Calculations on an N atom (bonded to 3 Ga at 1.90 to 1.92 Å and 1 Hf at 2.61 Å; 0.0 Å from the defect's centre; 0.9 Å into the GaN from the interface at the N face (000-1) of GaN) at an N dangling bond (backed by three Ga) (charge -1; 0.9 Å into the GaN from the interface at the N face (000-1) of GaN) in a stack of HfO2 on GaN(0001) with r2SCAN ΔSCF on HSE06 geometries (remark: atoms' shifts narrowly missed their lab check; one small model of the interface) yield a shift in the nitrogen 1s core-electron binding energy from its mean inside the pristine GaN of -1.06 eV. Calculations on an O atom (bonded to 1 In and 2 Ga at 1.84 to 2.15 Å) (the lower in coupling of 2 such) in non-crystalline In–Ga–Zn oxide with [In]:[Ga]:[Zn] = 2:3:1 (quenched structure 7, no defects) with r²SCAN (remark: such values missed their lab check; a learned potential made the glass) yield a nuclear quadrupole coupling constant C_Q of ¹⁷O of 4.35 MHz and a quadrupole asymmetry parameter η of 0.83. Calculations on the etch step (*O)Si(OH)3 + H2O(g) + H2O(g) → *OH + H2O(g) + Si(OH)4(g) (H2O breaking the last Si-O back bond, with a second H2O as the proton's relay; once the site has reacted with 2 H2O) on SiO2 (amorphous, free surface OH: 1.4 nm⁻²) (initial d(Si-O) = 1.62, 1.63, 1.63, 1.64 Å at the reacting Si, 1.64 Å bond broken, cell area 1.45 nm²) with r2SCAN+rVV10 (remark: one patch of a glass that a learned potential made; one site of one small amorphous model; the surface is metastable, as it has a lower form) yield a change in outward dipole moment per cell after the reaction step and removal of any gaseous product, relative to the surface before the step of 0.16 e Å. With a mean-field microkinetic model on rev-vdW-DF2 (worse than guessing on published processes), we obtain for thermal ALD of Ru on Ru(10-11) from Ru(dmbd)(CO)3, then NH3 (doses: 10 Pa for 2 s then 100 Pa for 10 s, with 5 s purges, dmbd: 2,3-dimethylbutadiene) (remark: this model missed its lab check; the precursor already loosens a ligand as it lands; the model has no sink for the precursor's carbon, so any that stays limits growth; self-limited growth) a net Ru growth per cycle at 400 °C of 2.1 atoms/nm². With r2SCAN+rVV10 on rev-vdW-DF2 geometries, we obtain for an ordered monolayer of the carboxylic acid C13H23F3O2 (R-COOH → RCOO* + ½ H2, R = 12,12,12-trifluorododecyl) on pristine W(110) (surface density 4.72 molecules per nm², 1 in each cell) (remark: this kind of calculation missed its lab check; such changes were mostly too negative; a carboxylate has bent over, and binds through its carbon too) a ΔΦ of 0.15 eV. With r2SCAN on r2SCAN+rVV10 geometries, we obtain for a surface Co atom (bonded to 9 Co, and to P of the adsorbate; level with the adsorbate-free surface's top heavy atom; one of 3 alike) beside reacted PCl3 (split into P (on Co) and 3 × Cl (on Co)) on pristine Co(0001) (areal coverage of 1.19 per square nanometer) (remark: other products may be lower) a ground-state Bader charge of Co of 0.00 e, a net Bader charge of the core-ionized cobalt atom, core-hole charge included of -0.11 e, a ground-state spin moment on the cobalt atom of 1.64 μ_B and a local spin moment ms(Co) with the core hole present of 0.32 μ_B. With one-shot HSE06 on r2SCAN+rVV10 orbitals and geometries, we obtain for an unsupported 6-cation-layer ZrO2 (-111) slab cleaved from the monoclinic P21/c phase (bare, doped with 1 La for Zr and 1 F for O per 44 Å² cell, dopants in the outermost cation layer) (remark: not checked against measurements) a solution energy of La taking up hexagonal La2O3 and HF and giving off monoclinic ZrO2 and H2O of -2.330 eV per La. With PBE0-D3(BJ)/SMD//B3LYP-D4, we obtain for the aqueous cleavage of the Hf-N bond of Hf(NH2)3-NHHf(NH2)3 (a cluster model of a nitrogen-rich nitride of Hf) by OH⁻ (3 additional explicit water molecules, 1 M etchant, hydrolysis) (remark: this method missed its lab check; the metal has fewer neighbors than in many solids, so may react far more easily than its film; the metal may hold too few waters; ωB97M-V's barriers on metals are below measured ones; forms with a further bridge, which can be much lower, were left out) an effective activation Gibbs energy at 25 °C (maximum rise above the lowest preceding minimum, reactants included) of 48.1 kJ/mol and a log10 of the reaction rate per bond in 1/s from the Eyring equation at 25 °C with 1 M etchant of 4.4.